At the rev-vdW-DF2 level, an ordered monolayer of the thiol C18H38S (R-SH → RS* + H*, R = octadecyl, H* on a surface anion) on bare m-HfO$_2$($\bar{1}$11) surface (remark: not checked against measurements; a small difference, which magnifies errors; at one density or more, protons moved, so the layer isn't quite the equation's product) shows a grafting energy per additional molecule between grafting densities of 2.29 and 4.58 nm⁻² (negative = favourable) of -2.2 eV. At the r2SCAN+rVV10 level, the ligand transfer F* + Si(CH3)4 → CH3* + SiF(CH3)3, which hands CH3 to a top Al atom (originally bonded to 2 O and 2 F) on fluorinated α-Al2O3(0001), with 10.2 F per nm² (1.37 nm² cell) (remark: not checked against measurements; the starting site has a lower form) shows a binding energy of the reactant on the surface before reaction (negative if bound) of -0.35 eV, a ΔE$_{rxn}$ (separated reactants → separated products) of 0.04 eV, a reaction energy from the separated reactants to the adsorbed products, before desorption of -0.76 eV and an E$_{des}$ of the gaseous product of 0.80 eV. According to DFT-r2SCAN, wurtzite-type Al$_{0.67}$Sc$_{0.33}$N with lanthanum substituted on 16.7% of the cation sites ((0001) film at 0% biaxial strain, one quasi-random Al24Sc16La8N48 cell) (remark: not checked against measurements) has an a of 3.423 Å and a unit-cell parameter c of 5.174 Å. At the r2SCAN + T-matrix and Boltzmann transport level, the point defect Na$_{i}$ in zinc-blende BP (F$\bar{4}$3m, No. 216) (charge +1, no free-carrier scattering, 1e20 defects/cm³, 300 K, relaxation-time approximation) (remark: this method missed its lab check on dopants that give free carriers) shows an upper cutoff frequency for 50% of the cumulative phonon thermal conductivity of 3.9 THz and a phonon mean free path ℓ at which the normalised accumulated κ is 50% of 840 nm. According to DFT-HSE06, Hf on In's site next to interstitial O in InGaZnO4 (P2/m) (Ga and Zn ordered in rows, charge 0, spin 1/2, on the In site with 6 O at a mean 2.19 Å, about Cs symmetry, nucleus: O with 1 O at 2.02 Å, 1 Zn at 2.07 Å, 1 Hf at 2.08 Å and 1 In at 2.08 Å, part of the defect and with the most spin, mean of 2 alike) (remark: this charge is never the stable one) has a p-orbital spin population in the atom's PAW sphere of 0.429 electrons. At the RPBE//rev-vdW-DF2 level, cyclo-C(CHC)CH(O)CHCCHCH adsorbed on Ru(10$\bar{1}$1) (remark: the same calculation in rev-vdW-DF2 missed its lab check) shows a reaction energy to form it from the gases CH$_4$, H$_2$O and H$_2$ of 10.25 eV. At the transition-state theory on r2SCAN-D4//PBE0-D3(BJ) with Lindemann falloff level, the gas-phase reaction SiI3OCH(CH2N(CH3)2)(CH3) → CH3N(CH3)CH2CHCH2 + SiI3OH (remark: the same calculation in ωB97M-V missed its lab check on main-group rates) shows a log10 of the rate constant in s⁻¹ at 300 °C in 100 Pa of N$_2$ of -4.0. According to HSE06 on r2SCAN geometries, an O atom (neighbours Ga at 1.91 Å (which has 3 O), Zn at 2.11 Å (4 O), In at 2.12 Å (5 O), In at 2.31 Å (6 O); 2.36 Å from the defect) at an O vacancy (charge 0; the missing O was bonded to 1 In, 1 Ga and 1 Zn; nearest metals Ga at 1.4 Å, In at 1.8 Å, Zn at 2.4 Å, Zn at 3.2 Å and Zn at 3.3 Å) in amorphous mixed oxide of indium, gallium and zinc in the atomic proportions 1:1:2 (remark: such values missed their lab check; a learned potential made the glass; the sign means little, as η is near 1) has an oxygen-17 quadrupolar coupling C_Q of 3.30 MHz and an EFG asymmetry parameter η of 0.95. According to r2SCAN + T-matrix and Boltzmann transport, the point defect H$_{O}$ in rutile SnO$_2$ (charge +1, no free-carrier scattering, 1e20 defects/cm³, averaged over directions) (remark: this method missed its lab check on dopants that give free carriers; the defect's scattering is probably a little low; rough, as a distortion around the defect is nearly unstable) has a phonon heat conductivity at a temperature of 200 K of 44.2 W/mK, a phonon heat conductivity at a temperature of 400 K of 24.0 W/mK and a phonon heat conductivity at a temperature of 600 K of 16.5 W/mK. At the rev-vdW-DF2 level, Cu in place of one Si atom 0.6 Å below the Ni-terminated δ-Ni2Si(100) surface (axes b < a < c) shows a height of Cu relative to the top atomic plane of the clean surface of -1.01 Å, a shift of Cu from its lattice site of 0.41 Å, a closest copper–nickel contact distance of 2.33 Å, a q$_{Bader}$(Cu) of -0.01 e and a maximum host-atom displacement Δr$_{max}$ of 0.11 Å. According to DFT-PBEsol, cation-codoped polar orthorhombic Hf$_{0.5}$Zr$_{0.5}$O$_2$ containing Al (6.25% of cation sites) and Ta (6.25% of cation sites) (stress-free, one quasi-random Hf14Zr14Al2Ta2O64 cell, uniform polarization reversal with the polar and spacer layers swapping roles) (remark: not checked against measurements) has an energy offset of the reversed-polarization state from the starting state, without dopant migration of 9.2 meV per formula unit and a P$_s$ = ΔP/2 along the c axis of 49.1 μC cm⁻². At the DFT-HSE06 level, the Ni$_{i}$-B$_{Si}$ associate in c-Si (in its lowest form at each charge) shows an ε(0/-1) − E$_{VBM}$ at ΔV/V = -1.5% (hydrostatic) of 0.519 eV, an ε(0/-1) − E$_{VBM}$ at ΔV/V = +1.5% (hydrostatic) of 0.568 eV, a charge transition level ε(0/-1) relative to the VBM at -2% biaxial strain in the (001) plane, most favorable defect orientation of 0.447 eV, a thermodynamic transition level (0/-1) relative to the valence band maximum, uniaxial stress along [110] giving -1% strain, energetically preferred orientation of 0.470 eV and a thermodynamic transition level (0/-1) relative to the valence band maximum, uniaxial stress along [110] giving +1% strain, energetically preferred orientation of 0.531 eV. According to DFT-PBEsol, antipolar orthorhombic (Pbca) ZrO2 with Ni on 6.25% of the cation sites and compensating vacancies on 3.12% of the O sites (stress-free, one quasi-random Zr30Ni2O62 cell) (remark: not checked against measurements) has a shortest cell edge in the pseudocubic setting of 5.014 Å, a median of the three pseudocubic lattice parameters of 5.085 Å and a pseudocubic long-axis length of 5.225 Å. According to DFT-r2SCAN, Si migration by the vacancy mechanism in Al (Fm-3m) (path: the lowest for long-range travel, on Al's site, paired with a vacancy of Al) (remark: a rival form or path lies close; the same calculation in PBEsol missed its lab check) has a ΔP$_{min}$, lowest principal value of the transition-state elastic dipole tensor less the orientational average of the ground-state one (P > 0 for expansion) of 0.5 eV, an intermediate principal component of the activation elastic dipole, saddle point minus orientation-averaged ground state (positive if it expands the crystal) of 0.7 eV and a highest principal value of the activation elastic dipole tensor (saddle point minus orientation-averaged ground state, positive for expansion) of 5.0 eV. According to ωB97M-V/SMD//B3LYP-D4, Si-O bond breaking by acid hydrolysis (H$_3$O⁺, aqueous) in the Si(OH)$_3$-OSiH$_3$ cluster model of SiO$_2$ (1 further explicit water, etchant at 1 mol/L, associative path) (remark: this method missed its lab check; with so few waters the separated reactants lie too high, so the etchant seems too reactive) has an E$_{elec}$(RC) rel. to isolated reactants of -32.5 kJ mol⁻¹, a ΔE$_{elec}$ of TS1 (Si–O formation, H transfer) vs. separated reactants of 16.6 kJ mol⁻¹, a ΔE$_{el}$(separated reactants → intermediate adduct) of 12.0 kJ mol⁻¹, an electronic energy of TS2 (Si-O bond cleavage and H transfer) relative to the separated reactants of 22.7 kJ mol⁻¹ and an electronic energy of the post-reaction complex with respect to the separated reactants of -10.1 kJ mol⁻¹. At the r2SCAN+rVV10 level, LaLuO$_3$ perovskite (stress-free, space group Pnma, pseudocubic axes a ≤ b ≤ c) (remark: not checked against measurements) shows an avg. ∠M–X–M (X = anion linking MX₆ octahedra) of 143.0 degrees and a maximum lattice angle deviation from 90° of 1.7 degrees.